DFT results

| Compound | System | Theory | Remark | log10 reaction rate (s⁻¹ per free site, from gas, 1 Torr, 25 °C) | log10 reaction rate (s⁻¹ per free site, from gas, 1 Torr, 250 °C) | log10 reaction rate (s⁻¹ per free site, from gas, 1 Torr, 600 °C) | log10 of the rate constant in s⁻¹ for passage from the adsorbed state through the TS at 25 °C | log10 of the rate constant in s⁻¹ for passage from the adsorbed state through the TS at 250 °C |
|---|---|---|---|---|---|---|---|---|
| H-Ge(110) surface with each top Ge atom singly terminated | etch step (*Ge)(*GeH)2GeF + H2O(g) → (*GeH)2GeF(OH) + *GeH (H2O breaking the Ge-Ge back bond), 1.36 nm² slab model | transition-state theory on HSE06-D3(BJ)//r2SCAN+rVV10 | r2SCAN+rVV10 missed its lab check on barriers | -18.0 | -9.3 | -4.5 | -12.9 | -2.7 |